## Cd2OTe (space group I-42d), (110) surface, 8.2 Å film
r²SCAN+rVV10 results
surface energy per unit area: 0.59 J/m²

## Pt₆Cu₅ (space group P1), Cu-site Mn (Mn_Cu) (site 4 of 5), 1 out of 15
PBEsol results
substitutional energy: -0.41 eV

## (100)-oriented Pd₂SeS₃ surface (space group P2₁), 17.3 Å thick
rev-vdW-DF2 results
E_vac − E_F: 4.82 eV

## NbMoN₂ (space group P-6m2)
optB88-vdW results
density of electronic states g(E) within roughly 0.4 eV on either side of the Fermi level: 0.441 states/eV per atom

## Pd₅PtCu₄ (space group P2/m)
EAM (force field) results
G_VRH: 45.35 GPa
aggregate Young's modulus Y (VRH): 125.0 GPa
ω_max(Γ) of the simulation cell: 236.7 cm-1
formation energy referenced to the R-3m phases of Pt₃Cu₂ and Pd₃Cu₂: 11.75 meV per atom
Hill-averaged Poisson ratio: 0.378
polycrystalline longitudinal elastic wave velocity v_l: 4.421 km s⁻¹

## Ba8CuGa2 (space group C2/m), (110) surface, 10.8 Å film
PBEsol results
surface energy per unit area: 0.38 J/m²

## MgYAlGe₂ (space group P3m1), Mg-site Li (Li_Mg), 25% Li doping
PBEsol results
density of electronic states g(E) within roughly 0.4 eV on either side of the Fermi level: 0.219 states/eV per atom

## Zn2AlGa3Se4S4 (space group P222)
PBEsol results
remark: doubtful
hole conductivity effective mass (directional harmonic mean): 0.753 mₑ

## Pd₆Al₅ (space group C2/m)
r2SCAN results
density of electronic states g(E) within roughly 0.4 eV on either side of the Fermi level: 0.364 states/eV per atom

## (001)-oriented Hf₂Pt₃ surface (space group I4/mmm), 7.3 Å thick
PBEsol results
remark: doubtful
E_vac − E_F: 5.25 eV

## Hf4CoBi2 (space group I4/mcm), (101) surface, 11.5 Å film
vdW-DF3-opt2 results
density of electronic states g(E) within roughly 0.2 eV on either side of the Fermi level: 0.871 states/eV per atom

## scheelite-type strontium molybdate(VI), O-site H (H_O), 2.5% H doping
HSE06 results
remark: doubtful: differences from other cells or methods may come from unequal k-meshes, smearings or other settings
largest local magnetic moment (spin contribution): 0.464 Bohr magnetons